gaseous TeHF⁺, doublet, cation of: fluorohydridotellurium by ωB97X-D3(BJ) => ZPE correction 0.226 eV
gaseous RuHF2⁺, triplet, cation of: difluorohydridoruthenium by ωB97X-D3(BJ) => ZPE correction 0.314 eV